Calculated properties

Task: estimate the mBEEF result for Zr5Ru4In in P4/mmm (ε_[100] = +1.2%, uniaxial).
Answer: energy relative to the unstrained cell 1.993 meV/atom and uniaxial stress, positive in tension 3.156 GPa

Q: What does HSE06 give for Li2TlAsI6 in R-3?
A: The calculated band gap is 2.63 eV.

Task: estimate the r²SCANh result for ordered Cd0.25Hg0.75S in P-43m ((110) in-plane biaxial strain of -1.5%).
Answer: calculated band gap 0.71 eV

Q: What does r²SCAN give for CuInC4N4 in P-43m (remark: doubtful)?
A: The hole mass (harmonic mean over directions) is 5.984 m_e.

Q: What does MACE-MPA-0 (machine-learned potential) give for W4Ru2CoCu in Amm2 (ε_[001] = +1%, uniaxial)?
A: The volume is 14.4 Å³ per atom.

Q: What does PET-OMat-S (machine-learned potential) give for W5Te8 in C2/m (ε_[001] = +0.75%, uniaxial)?
A: The energy relative to the unstrained cell is 0.428 meV/atom and the uniaxial stress, positive in tension is 0.737 GPa.

Q: What does SevenNet-l3i5 (machine-learned potential) give for CrInTe4 in P2/m (ε_[010] = -3%, uniaxial)?
A: The energy relative to the unstrained cell is 2.659 meV/atom and the uniaxial stress, positive in tension is -0.994 GPa.

Task: estimate the TM result for Sc3P2Bi in P6_3/mmc (uniaxial strain ∥ [0001]: -4.5%, transverse dimensions constant).
Answer: calculated band gap 0.00 eV